Formula; Case; Theory; Remark; Result
bare TiN(100); "reaction BuSH → SBu* + H* (by S-H scission, on the surface's metal atoms; BuSH = butanethiol), 1.16 nm² cell"; rev-vdW-DF2//r²SCAN+rVV10; not checked against measurements; reaction energy from the separated reactants to the adsorbed products -1.02 eV
a-Si3N4 with 4.3 NH2/nm² and 4.3 NH/nm²; "reaction [C4H11N]* + MoO2Cl2 → [C4H11N]·MoO2Cl2 at a full inhibitor layer of butylamine (bound by BuNH2 → C4H11N*; 1.7 per nm²), 1.16 nm² supercell"; rev-vdW-DF2//r²SCAN+rVV10; "not checked against measurements; its edge-sharing tetrahedra may be unusually reactive; one patch of a glass that a learned potential made; the slab has a lower form"; "reaction energy from the separated reactants to the adsorbed products -1.34 eV; reaction energy from the separated reactants to the separated products -0.29 eV"
IrF4(ads) → IrF3(ads) + F(ads) on IrAl(110) with mixed Al/Ir termination; -; optB88-vdW//rev-vdW-DF2; this method puts whole depositions too far uphill; ΔEr (each adsorbed species calculated separately) -0.13 eV
clean Mo(110); "reaction [C4H7O]* + Mo(CO)6 → [C4H7O]Mo(CO)5* + CO at a full inhibitor layer of butanal (bound by butanal → C4H7O* + ½ H2; 5.9 per nm²), less one molecule per cell,, 1.54 nm² supercell"; r²SCAN+rVV10; "not checked against measurements; the separated products may be too high"; reaction energy from the separated reactants to the separated products 2.24 eV
surface reaction cyclo[CH(SiH2)CHCHCHCH](ads) → cyclo[CH(SiH)CHCHCHCH](ads) + H(ads) on tetragonal MoSi2(112) (Si termination); -; r²SCAN+rVV10//rev-vdW-DF2; "not checked against measurements; the surface itself rearranges"; ΔEr (each adsorbed species calculated separately) -0.14 eV
HF(ads) → F(ads) + H(ads) over Ru(0001) at 3.9 nm⁻² CO precoverage; surface cell area 1.02 nm²; r²SCAN+rVV10//rev-vdW-DF2; not checked against measurements; ΔEr (each adsorbed species calculated separately) -0.71 eV
CH2CNCH* → CHCNCH* + H* on Ir(111); -; r²SCAN+rVV10//rev-vdW-DF2; not checked against measurements; ΔEr (each adsorbed species calculated separately) -0.35 eV
amorphous SiOCN (hydrogen content 11 at.%, cell composition Si40O40N18C10H14); reaction Si-N + NH3 → Si-NH2 + H-N of one molecule with one Si-N bond, single representative site, bond length 1.73 Å, nearest neighbors 2 O, 1 N and 1 C for the attacked Si and 3 Si for the leaving N, Si–N–Si angles of 116° and 118° with the breaking bond; rev-vdW-DF2 on r²SCAN+rVV10 geometries; "the same calculation in r2SCAN+rVV10 missed its lab check on reaction energies; the glass is a bond-switching model; the attacked bond doesn't fully break"; ΔE_rxn (vs. free molecule + empty glass, negative = favourable) 1.73 eV
fluorinated monoclinic ZrO2(-111), with 18.0 F per nm²; etch step *ZrF4 + HF(g) → *ZrF4-F + H (on 1 O) (HF splitting its H-F bond), at a site with one Zr that starts bonded to O at 1.97, O at 1.99, O at 2.24, F at 2.02, F at 2.07, F at 2.16 and F at 2.36 Å, 1.33 nm² cell; r²SCAN+rVV10; "not checked against measurements; the product is barely a minimum; the surface is metastable, as it has a lower form"; reaction energy ΔEr (product relative to isolated reactants) 0.35 eV
CHCHCHCHCHO* + O* → CHCHCCHCHO* + OH* step on the (111) surface of Cu; -; RPBE//rev-vdW-DF2; not checked against measurements; ΔEr (each adsorbed species calculated separately) -0.10 eV
a-Zr2Al2O7; reaction Al-O + HF → Al-F + H-O of one molecule with one Al-O bond, for one 1.74 Å Al–O bond chosen for a low-energy transition state, attacked Al bonded to 4 O, leaving O bonded to 2 Al and 1 Zr at 115° and 129° to that bond; rev-vdW-DF2 on r²SCAN+rVV10 geometries; "the same calculation in r2SCAN+rVV10 missed its lab check on reaction energies; a learned potential made the glass; other bonds change too; the search is unsure in glasses with a metal; the molecule splits at another bond first; the attacked bond doesn't fully break"; ΔE_rxn (vs. free molecule + empty glass, negative = favourable) -0.69 eV
otherwise H-passivated 4H-SiC(000-1) surface with bilayer-high steps; reaction CH3* + H* → CH4(g) (recombinative desorption) at two neighbouring atoms of a step's edge (Si-CH3 and Si-H), 2.62 nm² surface cell; RPBE//r²SCAN+rVV10; "not checked against measurements; a state with two lone dangling bonds may have a lower, spin-polarized form; a structure isn't fully relaxed; its electronic state is in doubt"; "ΔE to the non-interacting products (reaction energy) 2.10 eV; reaction energy to the adsorbed products, before desorption 2.16 eV; energy needed to release the adsorbed product into the gas phase -0.06 eV"
amorphous InGaZnO4 with 6.9 OH per nm²; "reaction O-H* + O-SiH2(NEt2)* → (O)2SiH2* + HNEt2 (later ligand exchange; following O-H* + SiH2(NEt2)2 → O-SiH2(NEt2)* + HNEt2; the grafted Si is bonded to one O of the surface), 1.16 nm² cell"; RPBE//r²SCAN+rVV10; "not checked against measurements; may be largely strain; one patch of a glass that a learned potential made"; "ΔE to the non-interacting products (reaction energy) 0.74 eV; reaction energy to the adsorbed products, before desorption 1.09 eV; energy needed to release the adsorbed product into the gas phase -0.35 eV"
the reaction cyclo[CCCCHCH]* → CCHCHCC* on Al-terminated RuAl(100); -; optB88-vdW//rev-vdW-DF2; not checked against measurements; ΔEr (each adsorbed species calculated separately) 0.52 eV
the reaction AlHCl* → AlH* + Cl* on Co(0001); -; optB88-vdW//rev-vdW-DF2; this method puts whole depositions too far uphill; ΔEr (each adsorbed species calculated separately) -0.22 eV
the reaction HCHO* → HCO* + H* on Si-terminated MnP-type RhSi(011) (axes b < a < c); -; optB88-vdW//rev-vdW-DF2; not checked against measurements; ΔEr (each adsorbed species calculated separately) 0.40 eV
otherwise clean Si(001)-2×1, strained by −3.0% in its plane; "reaction GeH3* → GeH2* + H* (decomposition of an adsorbed fragment; the group's H moves to a surface Si atom that is two bonds from its site, and its Ge atom bonds to a surface Si atom that is bonded to its site) at the two atoms of one dimer (Si-GeH3 and Si-H), 2.22 nm² cell"; r²SCAN+rVV10; "not checked against measurements; a bare dimer is flat rather than buckled in some state"; reaction energy to the product at the most stable site found -1.09 eV
non-crystalline Al2O3 with 7.2 surface OH groups per square nanometer; reaction O-H* + Ti(NMe2)4 → O-Ti(NMe2)3* + HNMe2 (Ti(NMe2)4 = tetrakis(dimethylamido)titanium), 1.11 nm² supercell; rev-vdW-DF2//r²SCAN+rVV10; "not checked against measurements; one patch of a glass that a learned potential made; the slab has a lower form"; overall energy change from isolated reactants to isolated products (with annealing of the surface) -1.87 eV
C2_ads → 2 C_ads on NiSi(111) (Ni/Si-term.); -; rev-vdW-DF2; "not checked against measurements; the surface itself rearranges"; ΔEr (each adsorbed species calculated separately) 0.35 eV
bare W(110); "reaction MoF6 → MoF5* + F* at a full inhibitor layer of acetic acid (bound by AcOH → C2H3O2* + ½ H2; 7.4 per nm²), less one molecule per cell,, 1.48 nm² cell"; r²SCAN+rVV10; "not checked against measurements; a product has no bond to the surface, and might desorb"; reaction energy from the separated reactants to the adsorbed products -2.30 eV
elementary step SiHF* → SiF* + H* on the Si-terminated (011) surface of IrSi (axes b < a < c); -; r²SCAN+rVV10//rev-vdW-DF2; not checked against measurements; ΔEr (each adsorbed species calculated separately) 0.07 eV
Si30C10O55H30 supercell representing OSG (SiCOH) with 1 terminal methyl per 3 Si; reaction Si-O + H2 → Si-H + H-O of one molecule with one Si-O bond, single reaction site picked for a low TS: breaking bond 1.62 Å, first shell of attacked Si 4 O, first shell of leaving O 2 Si, angle at leaving atom 122°; r²SCAN+rVV10; "this method missed its lab check on reaction energies; the glass is a bond-switching model"; ΔE_rxn (vs. free molecule + empty glass, negative = favourable) 0.90 eV
non-crystalline SiO2 with 4.1 surface OH groups per square nanometer; "reaction Ru(tmm)(CO)3 → Ru(tmm)(CO)2* + CO (Ru(tmm)(CO)3 = tricarbonyl(trimethylenemethane)ruthenium) at a full inhibitor layer of methanesulfonic acid (bound by MeSO3H + OH* → CH3SO3* + H2O; 3.4 per nm²), less one molecule per cell,, 1.45 nm² supercell"; ωB97M-V//r²SCAN+rVV10; "not checked against measurements; a product has no bond to the surface, and might desorb; one patch of a glass that a learned potential made; the slab has a lower form"; "reaction energy from the separated reactants to the adsorbed products 0.66 eV; reaction energy from the separated reactants to the separated products 0.95 eV"
non-crystalline HfO2 with 6.7 surface OH groups per square nanometer; "reaction O-H* + Hf(MeCp)2Me2 → O-Hf(MeCp)Me2* + MeCpH (Hf(MeCp)2Me2 = dimethylbis(methylcyclopentadienyl)hafnium) at a full inhibitor layer of butanethiol (bound by BuSH + OH* → C4H9S* + H2O; 3.3 per nm²), 1.19 nm² supercell"; HSE06-D3(BJ)//r²SCAN+rVV10; "not checked against measurements; a surface atom is drawn up, over an unknown barrier; one patch of a glass that a learned potential made"; reaction energy from the separated reactants to the adsorbed products 1.65 eV
wurtzite CoO(0001) with 5.7 bridging OH per nm² (a model of native cobalt oxide); "reaction [C6H6N]* + HfCl4 → Cl* + [C6H6N]HfCl3* at a full inhibitor layer of aniline (bound by aniline + OH* → C6H6N* + H2O; 3.6 per nm²), less one molecule per cell,, 1.40 nm² supercell"; r²SCAN+rVV10; not checked against measurements; "reaction energy from the separated reactants to the adsorbed products -2.14 eV; reaction energy from the separated reactants to the separated products -0.24 eV"
Al(N(CH3)2)(CH3)* → Al(CH3)* + N(CH3)2* on the Al-terminated Al3Ta(110) surface; -; optB88-vdW//rev-vdW-DF2; this method puts whole depositions too far uphill; ΔEr (each adsorbed species calculated separately) 0.56 eV
AlHCl2(ads) → AlHCl(ads) + Cl(ads) on CoAl(110) with mixed Al/Co termination; -; rev-vdW-DF2; this method puts whole depositions too far uphill; ΔEr (each adsorbed species calculated separately) -0.30 eV
otherwise H-covered Ge(001)-2×1; "reaction GeH3* + H* → GeH2* + H2(g) (elimination from an adsorbed fragment; the group's H leaves with the other site's H) at neighbouring atoms of two dimers in one row (Ge-GeH3 and Ge-H), 2.56 nm² cell"; HSE06-D3(BJ)//r²SCAN+rVV10 with a ωB97M-V cluster correction; not checked against measurements; "ΔE to the non-interacting products (reaction energy) 1.06 eV; reaction energy to the adsorbed products, before desorption 2.29 eV"
amorphous sp² network of BN; reaction B-N + HF → B-F + H-N of one molecule with one B-N bond, at one 1.51 Å bond selected for low product energy, attacked B coordinated by 3 N, leaving N by 3 B, B–N–B angles of 105° and 135° to the breaking bond; rev-vdW-DF2 on r²SCAN+rVV10 geometries; "the same calculation in r2SCAN+rVV10 missed its lab check on reaction energies; the glass is a bond-switching model; the molecule splits at another bond first"; ΔE_rxn (vs. free molecule + empty glass, negative = favourable) -3.54 eV
a-Si2N2O; reaction Si-N + HF → Si-F + H-N of one molecule with one Si-N bond, for a single 1.73 Å bond selected for its low transition-state energy, attacked Si coordinated by 3 O and 1 N, leaving N by 3 Si at 116° and 123° to that bond; r²SCAN+rVV10; "this method missed its lab check on reaction energies; a learned potential made the glass; the attacked bond doesn't fully break"; ΔE_rxn (vs. free molecule + empty glass, negative = favourable) -0.52 eV
the reaction Si2H6* + Br* → SiH3SiH2* + HBr* on Si-terminated C49-TiSi2(021) (axes a < c < b); -; RPBE//rev-vdW-DF2; not checked against measurements; ΔEr (each adsorbed species calculated separately) 0.51 eV
CH3N(C)CH2CN(CH)CH3(ads) → CH3N(C)CH2C(ads) + CH3NCH(ads) on Ni(111); -; rev-vdW-DF2; not checked against measurements; ΔEr (each adsorbed species calculated separately) -0.71 eV